DFT results

Task: estimate the r2SCAN+rVV10 with HSE06 band edges result for P63/mmc WSe2(0001) on P4/nmm LaOF(001).
Answer: valence offset (film less substrate) 1.69 eV and conduction offset (film less substrate) -3.28 eV

Q: What does r2SCAN+rVV10 with HSE06 band edges give for Fm-3m NaF(100) on P4/mbm KAlF4(001)?
A: The valence offset (film less substrate) is 0.237 eV and the conduction offset (film less substrate) is -0.625 eV.

Task: estimate the r2SCAN+rVV10 with HSE06 band edges result for a monoclinic LaTaO4(100)/monoclinic La2Si2O7(011) stack.
Answer: valence offset (film less substrate) 0.220 eV and conduction offset (film less substrate) -1.73 eV

Q: What does r2SCAN+rVV10 with HSE06 band edges give for a monoclinic ZnWO4(010)/monoclinic NiWO4(010) stack?
A: The valence offset (film less substrate) is -0.736 eV and the conduction offset (film less substrate) is -0.275 eV.

Task: estimate the r2SCAN+rVV10 with HSE06 band edges result for a cubic Ar(100)/monoclinic Zn2V2O7(110) stack.
Answer: valence offset (film less substrate) -2.92 eV and conduction offset (film less substrate) 4.04 eV

Q: What does r2SCAN+rVV10 with HSE06 band edges give for a trigonal MgCl2(0001)/cubic BN(100) stack, fit 2?
A: The valence offset (film less substrate) is -2.80 eV and the conduction offset (film less substrate) is -1.59 eV.

Q: What does r2SCAN+rVV10 with HSE06 band edges give for an orthorhombic MgTe2O5(010)/rhombohedral RbErS2(0001) stack (remark: 4f levels left out)?
A: The valence offset (film less substrate) is -2.61 eV and the conduction offset (film less substrate) is -2.50 eV.

Task: estimate the r2SCAN+rVV10 with HSE06 band edges result for a SiO2(101) [P41212]/trigonal Ba5Ta4O15(0001) stack.
Answer: valence offset (film less substrate) -3.75 eV and conduction offset (film less substrate) -0.547 eV

Q: What does r2SCAN+rVV10 with HSE06 band edges give for a tetragonal SnF4(001)/cubic CsPbBr3(100) stack?
A: The valence offset (film less substrate) is -5.77 eV and the conduction offset (film less substrate) is -1.25 eV.

In experiments on the interface of InP with GaAs, the conduction band offset is 0.43 eV (in size).
Q: What does r2SCAN+rVV10 with HSE06 band edges give for a cubic GaAs(110)/cubic InP(110) stack?
A: The valence offset (film less substrate) is 0.407 eV and the conduction offset (film less substrate) is 0.331 eV.

Q: What does r2SCAN+rVV10 with HSE06 band edges give for a SiO2(101) [P41212]/trigonal HfS2(0001) stack?
A: The valence offset (film less substrate) is -2.88 eV and the conduction offset (film less substrate) is 2.83 eV.

Q: What does r2SCAN+rVV10 with HSE06 band edges give for Fm-3m HgF2(111) on F-43m GaAs(111)A, fit 3?
A: The valence offset (film less substrate) is -1.97 eV and the conduction offset (film less substrate) is -0.786 eV.

Task: estimate the r2SCAN+rVV10 with HSE06 band edges result for Fm-3m CaS(100) on F-43m AlSb(100).
Answer: valence offset (film less substrate) -1.99 eV and conduction offset (film less substrate) -0.153 eV

Task: estimate the r2SCAN+rVV10 with HSE06 band edges result for P63mc CdS(10-10) on Pnma SnSe(100).
Answer: valence offset (film less substrate) -1.29 eV and conduction offset (film less substrate) -0.0805 eV

Task: estimate the r2SCAN+rVV10 with HSE06 band edges result for a tetragonal TmOI(001)/tetragonal Bi2O2Se(101) stack (remark: 4f levels left out).
Answer: valence offset (film less substrate) -1.61 eV and conduction offset (film less substrate) 1.46 eV

Q: What does r2SCAN+rVV10 with HSE06 band edges give for a cubic NaBr(110)/tetragonal CuGaS2(110) stack?
A: The valence offset (film less substrate) is -2.46 eV and the conduction offset (film less substrate) is 0.694 eV.

Task: estimate the r2SCAN+rVV10 with HSE06 band edges result for a cubic KBr(110)/orthorhombic Ba2ZnAs2(010) stack.
Answer: valence offset (film less substrate) -3.87 eV and conduction offset (film less substrate) 0.531 eV

Task: estimate the r2SCAN+rVV10 with HSE06 band edges result for a cubic Li2O(111)/cubic ZrO2(111) stack.
Answer: valence offset (film less substrate) 2.79 eV and conduction offset (film less substrate) 4.46 eV

Q: What does r2SCAN+rVV10 with HSE06 band edges give for a trigonal La2O2S(0001)/tetragonal Th2N2Te(101) stack, fit 2?
A: The valence offset (film less substrate) is -1.63 eV and the conduction offset (film less substrate) is 0.405 eV.

Q: What does r2SCAN+rVV10 with HSE06 band edges give for a trigonal SrMg2Sb2(10-11)/rhombohedral Ba3V2O8(01-15) stack?
A: The valence offset (film less substrate) is 4.39 eV and the conduction offset (film less substrate) is 0.338 eV.

Task: estimate the r2SCAN+rVV10 with HSE06 band edges result for a cubic RbCl(100)/cubic CaO(100) stack.
Answer: valence offset (film less substrate) -2.49 eV and conduction offset (film less substrate) -1.51 eV

Q: What does r2SCAN+rVV10 with HSE06 band edges give for P312 SrGeTeO6(11-22) on P-3m1 CaMg2As2(0001)?
A: The valence offset (film less substrate) is -4.10 eV and the conduction offset (film less substrate) is -0.699 eV.

Q: What does r2SCAN+rVV10 with HSE06 band edges give for a cubic ZnS(110)/rhombohedral CdCN2(11-20) stack, fit 2?
A: The valence offset (film less substrate) is -0.108 eV and the conduction offset (film less substrate) is -0.301 eV.

Task: estimate the r2SCAN+rVV10 with HSE06 band edges result for a cubic CdTe(110)/cubic Mg2Sn(110) stack.
Answer: valence offset (film less substrate) -1.42 eV and conduction offset (film less substrate) -0.173 eV

Q: What does r2SCAN+rVV10 with HSE06 band edges give for a tetragonal SnF4(001)/tetragonal CuAlTe2(001) stack, fit 2?
A: The valence offset (film less substrate) is -3.74 eV and the conduction offset (film less substrate) is -0.307 eV.

Task: estimate the r2SCAN+rVV10 with HSE06 band edges result for a rhombohedral KNdS2(10-14)/orthorhombic Zn2SnO4(001) [spinel (100)] stack (remark: 4f levels left out).
Answer: valence offset (film less substrate) 1.53 eV and conduction offset (film less substrate) 1.79 eV

Task: estimate the r2SCAN+rVV10 with HSE06 band edges result for F-43m ZnSe(110) on Cmcm Sr2Ta2O7(010).
Answer: valence offset (film less substrate) 2.68 eV and conduction offset (film less substrate) 0.660 eV

Q: What does r2SCAN+rVV10 with HSE06 band edges give for a hexagonal ZnO(10-10)/orthorhombic Ca2GeO4(100) stack?
A: The valence offset (film less substrate) is 0.842 eV and the conduction offset (film less substrate) is -2.09 eV.

Task: estimate the r2SCAN+rVV10 with HSE06 band edges result for R-3m Bi2Te2S(0001) on C2/m AlNbO4(001).
Answer: valence offset (film less substrate) 3.07 eV and conduction offset (film less substrate) -1.82 eV

In experiments on the interface of GaAs with Ge, the valence band offset is 0.55 eV (in size, 298 K, non-degenerate p-type Ge on non-degenerate GaAs, approximate, derived from built-in voltages). In experiments on the interface of Ge with GaAs, the conduction band offset is 0.27 eV (in size).
Q: What does r2SCAN+rVV10 with HSE06 band edges give for a cubic GaAs(110)/cubic Ge(110) stack, fit 2?
A: The valence offset (film less substrate) is -0.605 eV and the conduction offset (film less substrate) is 0.0300 eV.

Task: estimate the r2SCAN+rVV10 with HSE06 band edges result for a cubic AlAs(100)/monoclinic Al2O3(100) stack.
Answer: valence offset (film less substrate) 3.79 eV and conduction offset (film less substrate) -0.872 eV

Task: estimate the r2SCAN+rVV10 with HSE06 band edges result for an orthorhombic DyCl3(001)/cubic BN(110) stack (remark: 4f levels left out).
Answer: valence offset (film less substrate) -0.802 eV and conduction offset (film less substrate) -1.81 eV